Compound	Space group	Theory	Result
monoclinic ZrAg2Tl2Se4	C2/m	r2SCAN+rVV10	Zr quadrupolar coupling constant CQ (absolute value) 16.6 MHz; Zr NQR frequency ν_NQR (highest line) 4.49 MHz
orthorhombic Al2NiZr	Pnma	r²SCAN	Ni quadrupolar coupling constant CQ (absolute value) 17.5 MHz; Ni NQR frequency ν_NQR (highest line) 8.80 MHz; principal EFG component Vzz at the Al site 1.44 ×10²¹ V/m²; quadrupole asymmetry parameter for aluminum 0.47; Al quadrupolar coupling constant CQ (absolute value) 5.12 MHz; Al NQR frequency ν_NQR (highest line) 1.48 MHz
triclinic C13H13Cl2CuN3OS	P-1	r2SCAN+rVV10	O quadrupolar coupling constant CQ (absolute value) 7.21 MHz; O NQR frequency ν_NQR (highest line) 1.93 MHz; principal EFG component Vzz at the S site -25.2 ×10²¹ V/m²; quadrupole asymmetry parameter for sulfur 0.68; S quadrupolar coupling constant CQ (absolute value) 42.4 MHz; S NQR frequency ν_NQR (highest line) 22.7 MHz
orthorhombic Ru2MgGe	Cmcm	r²SCAN	Ru quadrupolar coupling constant CQ (absolute value) 18.4 MHz; Ru NQR frequency ν_NQR (highest line) 5.14 MHz; principal EFG component Vzz at the Ge site 9.10 ×10²¹ V/m²; quadrupole asymmetry parameter for germanium 0.91; Ge quadrupolar coupling constant CQ (absolute value) 43.1 MHz; Ge NQR frequency ν_NQR (highest line) 6.68 MHz